First-principles data

half-Heusler ScPdSb by the RPA on a second structure type (on r2SCAN's orbitals) -> random phase approximation (RPA) energy difference, ZrBeSi prototype minus this structure 232 meV per atom, abs(ΔE_RPA) vs. the ZrBeSi-type phase 232 meV per atom
cubic LiZnSb by the RPA on a second structure type (on r2SCAN's orbitals) -> random phase approximation (RPA) energy difference, ZrBeSi prototype minus this structure 104 meV per atom, abs(ΔE_RPA) vs. the ZrBeSi-type phase 104 meV per atom
ZrCuIn [F-43m] by the RPA on a second structure type (on r2SCAN's orbitals) -> random phase approximation (RPA) energy difference, ZrBeSi prototype minus this structure -11 meV per atom
half-Heusler ScNiBi [F-43m] by the RPA on a second structure type (on r2SCAN's orbitals) -> random phase approximation (RPA) energy difference, ZrBeSi prototype minus this structure 271 meV per atom
half-Heusler TiCoSb [F-43m] by the RPA on a second structure type (on r2SCAN's orbitals) -> random phase approximation (RPA) energy difference, ZrBeSi prototype minus this structure 360 meV per atom, abs(ΔE_RPA) vs. the ZrBeSi-type phase 360 meV per atom